Within scalar-relativistic r2SCAN, the germanium–technetium neutral-atom pair in isolation (spin treatment: unrestricted, state: lowest found) is found to have a S² expectation value at an internuclear distance of 0.7 Å of 0.75, a S² expectation value at an internuclear distance of 0.8 Å of 0.75, a S² expectation value at an internuclear distance of 0.9 Å of 0.75, a S² expectation value at an internuclear distance of 1 Å of 0.75, a S² expectation value at an internuclear distance of 1.1 Å of 0.75 and a S² expectation value at an internuclear distance of 1.2 Å of 0.75.
an isolated pair of neutral N and Bi atoms (lowest electronic state found, spin-unrestricted) was studied in scalar-relativistic r2SCAN, where its S² expectation value at an internuclear distance of 1.8 Å equals 0.00 and its S² expectation value at an internuclear distance of 2 Å equals 0.67.
Within scalar-relativistic r2SCAN, the nickel–zirconium neutral-atom pair in isolation (spin treatment: unrestricted, state: lowest found) is found to have a S² expectation value at an internuclear distance of 1.2 Å of 2.33, a S² expectation value at an internuclear distance of 1.3 Å of 2.01, a S² expectation value at an internuclear distance of 1.4 Å of 2.02, a S² expectation value at an internuclear distance of 1.5 Å of 2.01, a S² expectation value at an internuclear distance of 1.6 Å of 2.01 and a S² expectation value at an internuclear distance of 1.8 Å of 2.01.
the magnesium–zirconium neutral-atom pair in isolation (spin treatment: unrestricted, state: lowest found) was studied in scalar-relativistic r2SCAN, where its S² expectation value at an internuclear distance of 0.2 Å equals 2.00, its S² expectation value at an internuclear distance of 0.25 Å equals 2.00, its S² expectation value at an internuclear distance of 0.3 Å equals 2.00, its S² expectation value at an internuclear distance of 0.35 Å equals 2.00, its S² expectation value at an internuclear distance of 0.4 Å equals 2.01 and its S² expectation value at an internuclear distance of 0.45 Å equals 2.01.
the krypton–xenon neutral-atom pair in isolation (spin treatment: unrestricted, state: lowest found) was studied in scalar-relativistic r2SCAN, where its S² expectation value at an internuclear distance of 3.5 Å equals 0.00 and its S² expectation value at an internuclear distance of 3.75 Å equals 0.00.
the beryllium–nickel neutral-atom pair in isolation (spin treatment: unrestricted, state: lowest found) was studied in scalar-relativistic r2SCAN, where its S² expectation value at an internuclear distance of 0.8 Å equals 0.00, its S² expectation value at an internuclear distance of 0.9 Å equals 0.00, its S² expectation value at an internuclear distance of 1 Å equals 0.00, its S² expectation value at an internuclear distance of 1.1 Å equals 0.00, its S² expectation value at an internuclear distance of 1.2 Å equals 0.00 and its S² expectation value at an internuclear distance of 1.3 Å equals 0.00.
Within scalar-relativistic r2SCAN, the helium–lithium neutral-atom pair in isolation (spin treatment: unrestricted, state: lowest found) is found to have a S² expectation value at an internuclear distance of 0.05 Å of 0.76, a S² expectation value at an internuclear distance of 0.07 Å of 0.76, a S² expectation value at an internuclear distance of 0.1 Å of 0.76, a S² expectation value at an internuclear distance of 0.125 Å of 0.76, a S² expectation value at an internuclear distance of 0.15 Å of 0.76 and a S² expectation value at an internuclear distance of 0.2 Å of 0.76.
an isolated pair of neutral Se and Bi atoms (lowest electronic state found, spin-unrestricted) was studied in scalar-relativistic r2SCAN, where its S² expectation value at an internuclear distance of 0.35 Å equals 0.75, its S² expectation value at an internuclear distance of 0.4 Å equals 3.76, its S² expectation value at an internuclear distance of 0.45 Å equals 3.77, its S² expectation value at an internuclear distance of 0.5 Å equals 3.85, its S² expectation value at an internuclear distance of 0.6 Å equals 3.81 and its S² expectation value at an internuclear distance of 0.7 Å equals 3.76.
Within scalar-relativistic r2SCAN, the silicon–platinum neutral-atom pair in isolation (spin treatment: unrestricted, state: lowest found) is found to have a S² expectation value at an internuclear distance of 2 Å of 0.00.
Within scalar-relativistic r2SCAN, an isolated pair of neutral He and Cs atoms (lowest electronic state found, spin-unrestricted) is found to have a S² expectation value at an internuclear distance of 0.8 Å of 0.76, a S² expectation value at an internuclear distance of 0.9 Å of 0.75, a S² expectation value at an internuclear distance of 1 Å of 0.75, a S² expectation value at an internuclear distance of 1.1 Å of 0.75, a S² expectation value at an internuclear distance of 1.2 Å of 0.75 and a S² expectation value at an internuclear distance of 1.3 Å of 0.75.
the calcium–antimony neutral-atom pair in isolation (spin treatment: unrestricted, state: lowest found) was studied in scalar-relativistic r2SCAN, where its S² expectation value at an internuclear distance of 0.25 Å equals 1.43, its S² expectation value at an internuclear distance of 0.3 Å equals 0.76, its S² expectation value at an internuclear distance of 0.35 Å equals 3.75, its S² expectation value at an internuclear distance of 0.4 Å equals 3.76, its S² expectation value at an internuclear distance of 0.45 Å equals 0.76 and its S² expectation value at an internuclear distance of 0.5 Å equals 3.76.
Within scalar-relativistic r2SCAN, the indium–iodine neutral-atom pair in isolation (spin treatment: unrestricted, state: lowest found) is found to have a S² expectation value at an internuclear distance of 0.35 Å of 0.00, a S² expectation value at an internuclear distance of 0.4 Å of 0.00, a S² expectation value at an internuclear distance of 0.45 Å of 0.00, a S² expectation value at an internuclear distance of 0.5 Å of 0.00, a S² expectation value at an internuclear distance of 0.6 Å of 6.01 and a S² expectation value at an internuclear distance of 0.7 Å of 6.01.
an isolated pair of neutral Au and Pb atoms (lowest electronic state found, spin-unrestricted) was studied in scalar-relativistic r2SCAN, where its S² expectation value at an internuclear distance of 1.6 Å equals 0.75, its S² expectation value at an internuclear distance of 1.8 Å equals 0.75, its S² expectation value at an internuclear distance of 2 Å equals 0.75, its S² expectation value at an internuclear distance of 2.2 Å equals 0.75 and its S² expectation value at an internuclear distance of 2.4 Å equals 0.75.
Within scalar-relativistic r2SCAN, an isolated pair of neutral Al and Hg atoms (lowest electronic state found, spin-unrestricted) is found to have a S² expectation value at an internuclear distance of 1.2 Å of 3.76, a S² expectation value at an internuclear distance of 1.3 Å of 0.76, a S² expectation value at an internuclear distance of 1.4 Å of 0.76, a S² expectation value at an internuclear distance of 1.5 Å of 0.76, a S² expectation value at an internuclear distance of 1.6 Å of 0.76 and a S² expectation value at an internuclear distance of 1.8 Å of 0.76.
the calcium–silver neutral-atom pair in isolation (spin treatment: unrestricted, state: lowest found) was studied in scalar-relativistic r2SCAN, where its S² expectation value at an internuclear distance of 0.25 Å equals 0.76, its S² expectation value at an internuclear distance of 0.3 Å equals 0.76, its S² expectation value at an internuclear distance of 0.35 Å equals 0.75, its S² expectation value at an internuclear distance of 0.4 Å equals 0.75, its S² expectation value at an internuclear distance of 0.45 Å equals 0.75 and its S² expectation value at an internuclear distance of 0.5 Å equals 3.76.
the aluminum–iodine neutral-atom pair in isolation (spin treatment: unrestricted, state: lowest found) was studied in scalar-relativistic r2SCAN, where its S² expectation value at an internuclear distance of 0.6 Å equals 0.00, its S² expectation value at an internuclear distance of 0.7 Å equals 0.00, its S² expectation value at an internuclear distance of 0.8 Å equals 0.00, its S² expectation value at an internuclear distance of 0.9 Å equals 0.00, its S² expectation value at an internuclear distance of 1 Å equals 0.00 and its S² expectation value at an internuclear distance of 1.1 Å equals 0.00.
Within scalar-relativistic r2SCAN, an isolated pair of neutral Bi atoms (lowest electronic state found, spin-unrestricted) is found to have a S² expectation value at an internuclear distance of 1.6 Å of 0.00, a S² expectation value at an internuclear distance of 1.8 Å of 0.00, a S² expectation value at an internuclear distance of 2 Å of 0.00, a S² expectation value at an internuclear distance of 2.2 Å of 0.00, a S² expectation value at an internuclear distance of 2.4 Å of 0.00 and a S² expectation value at an internuclear distance of 2.6 Å of 0.24.
Within scalar-relativistic r2SCAN, an isolated neutral Li–Li atom pair (spin treatment: unrestricted, state: lowest found) is found to have a S² expectation value at an internuclear distance of 2 Å of 0.00 and a S² expectation value at an internuclear distance of 2.2 Å of 0.00.
the helium–germanium neutral-atom pair in isolation (spin treatment: unrestricted, state: lowest found) was studied in scalar-relativistic r2SCAN, where its S² expectation value at an internuclear distance of 2.2 Å equals 2.01 and its S² expectation value at an internuclear distance of 2.4 Å equals 2.00.
Within scalar-relativistic r2SCAN, the chlorine–rhenium neutral-atom pair in isolation (spin treatment: unrestricted, state: lowest found) is found to have a S² expectation value at an internuclear distance of 1.3 Å of 0.00, a S² expectation value at an internuclear distance of 1.4 Å of 2.01, a S² expectation value at an internuclear distance of 1.5 Å of 6.03, a S² expectation value at an internuclear distance of 1.6 Å of 6.03, a S² expectation value at an internuclear distance of 1.8 Å of 6.03 and a S² expectation value at an internuclear distance of 2 Å of 6.03.
the zirconium–niobium neutral-atom pair in isolation (spin treatment: unrestricted, state: lowest found) was studied in scalar-relativistic r2SCAN, where its S² expectation value at an internuclear distance of 0.7 Å equals 0.75, its S² expectation value at an internuclear distance of 0.8 Å equals 0.75, its S² expectation value at an internuclear distance of 0.9 Å equals 0.76, its S² expectation value at an internuclear distance of 1 Å equals 0.76, its S² expectation value at an internuclear distance of 1.1 Å equals 0.75 and its S² expectation value at an internuclear distance of 1.2 Å equals 0.75.
the barium–gold neutral-atom pair in isolation (spin treatment: unrestricted, state: lowest found) was studied in scalar-relativistic r2SCAN, where its S² expectation value at an internuclear distance of 0.9 Å equals 0.82, its S² expectation value at an internuclear distance of 1 Å equals 0.77, its S² expectation value at an internuclear distance of 1.1 Å equals 0.77, its S² expectation value at an internuclear distance of 1.2 Å equals 0.77, its S² expectation value at an internuclear distance of 1.3 Å equals 0.76 and its S² expectation value at an internuclear distance of 1.4 Å equals 0.76.
Within scalar-relativistic r2SCAN, the molybdenum–technetium neutral-atom pair in isolation (spin treatment: unrestricted, state: lowest found) is found to have a S² expectation value at an internuclear distance of 0.3 Å of 3.76, a S² expectation value at an internuclear distance of 0.35 Å of 0.76, a S² expectation value at an internuclear distance of 0.4 Å of 1.49, a S² expectation value at an internuclear distance of 0.45 Å of 3.76, a S² expectation value at an internuclear distance of 0.5 Å of 3.76 and a S² expectation value at an internuclear distance of 0.6 Å of 3.76.
the carbon–silver neutral-atom pair in isolation (spin treatment: unrestricted, state: lowest found) was studied in scalar-relativistic r2SCAN, where its S² expectation value at an internuclear distance of 0.45 Å equals 3.76, its S² expectation value at an internuclear distance of 0.5 Å equals 3.76, its S² expectation value at an internuclear distance of 0.6 Å equals 0.76, its S² expectation value at an internuclear distance of 0.7 Å equals 0.76, its S² expectation value at an internuclear distance of 0.8 Å equals 0.76 and its S² expectation value at an internuclear distance of 0.9 Å equals 0.76.
the silicon–argon neutral-atom pair in isolation (spin treatment: unrestricted, state: lowest found) was studied in scalar-relativistic r2SCAN, where its S² expectation value at an internuclear distance of 1 Å equals 2.02, its S² expectation value at an internuclear distance of 1.1 Å equals 2.02, its S² expectation value at an internuclear distance of 1.2 Å equals 2.02, its S² expectation value at an internuclear distance of 1.3 Å equals 2.02, its S² expectation value at an internuclear distance of 1.4 Å equals 2.02 and its S² expectation value at an internuclear distance of 1.5 Å equals 2.02.
Within scalar-relativistic r2SCAN, the titanium–tin neutral-atom pair in isolation (spin treatment: unrestricted, state: lowest found) is found to have a S² expectation value at an internuclear distance of 0.6 Å of 2.02, a S² expectation value at an internuclear distance of 0.7 Å of 2.02, a S² expectation value at an internuclear distance of 0.8 Å of 2.02, a S² expectation value at an internuclear distance of 0.9 Å of 2.02, a S² expectation value at an internuclear distance of 1 Å of 2.02 and a S² expectation value at an internuclear distance of 1.1 Å of 2.12.
an isolated pair of neutral C and Sb atoms (lowest electronic state found, spin-unrestricted) was studied in scalar-relativistic r2SCAN, where its S² expectation value at an internuclear distance of 1.8 Å equals 0.91.
the calcium–lead neutral-atom pair in isolation (spin treatment: unrestricted, state: lowest found) was studied in scalar-relativistic r2SCAN, where its S² expectation value at an internuclear distance of 2.2 Å equals 2.01, its S² expectation value at an internuclear distance of 2.4 Å equals 2.44 and its S² expectation value at an internuclear distance of 2.6 Å equals 2.44.
Within scalar-relativistic r2SCAN, the nitrogen–tantalum neutral-atom pair in isolation (spin treatment: unrestricted, state: lowest found) is found to have a S² expectation value at an internuclear distance of 1.1 Å of 2.01, a S² expectation value at an internuclear distance of 1.2 Å of 2.01, a S² expectation value at an internuclear distance of 1.3 Å of 0.80, a S² expectation value at an internuclear distance of 1.4 Å of 0.77 and a S² expectation value at an internuclear distance of 1.5 Å of 0.76.
Within scalar-relativistic r2SCAN, the zinc–barium neutral-atom pair in isolation (spin treatment: unrestricted, state: lowest found) is found to have a S² expectation value at an internuclear distance of 1.3 Å of 2.02, a S² expectation value at an internuclear distance of 1.4 Å of 2.02, a S² expectation value at an internuclear distance of 1.5 Å of 2.02, a S² expectation value at an internuclear distance of 1.6 Å of 2.02, a S² expectation value at an internuclear distance of 1.8 Å of 2.02 and a S² expectation value at an internuclear distance of 2 Å of 2.02.
Within scalar-relativistic r2SCAN, the arsenic–cadmium neutral-atom pair in isolation (spin treatment: unrestricted, state: lowest found) is found to have a S² expectation value at an internuclear distance of 1.3 Å of 0.75, a S² expectation value at an internuclear distance of 1.4 Å of 0.75, a S² expectation value at an internuclear distance of 1.5 Å of 0.75, a S² expectation value at an internuclear distance of 1.6 Å of 0.76, a S² expectation value at an internuclear distance of 1.8 Å of 0.76 and a S² expectation value at an internuclear distance of 2 Å of 0.76.
Within scalar-relativistic r2SCAN, an isolated pair of neutral I and Au atoms (lowest electronic state found, spin-unrestricted) is found to have a S² expectation value at an internuclear distance of 0.9 Å of 0.90, a S² expectation value at an internuclear distance of 1 Å of 0.00, a S² expectation value at an internuclear distance of 1.1 Å of 0.00, a S² expectation value at an internuclear distance of 1.2 Å of 0.00, a S² expectation value at an internuclear distance of 1.3 Å of 0.00 and a S² expectation value at an internuclear distance of 1.4 Å of 0.00.